α-Al₂O₃, carbon-chlorine pair (C(O)–Cl(O)), charge 0, spin 1/2, about C1 symmetry, nucleus: Al with 5 O at 1.78 to 2.03 Å and 1 Cl at 2.28 Å, 4.86 Å from the atom with the most spin by PBEsol on HSE06 geometries (remark: the isotropic part lacks core polarization) -> isotropic ²⁷Al hyperfine coupling a 26.3 MHz, axial ²⁷Al hyperfine coupling b (A∥ = a + 2b) 2.37 MHz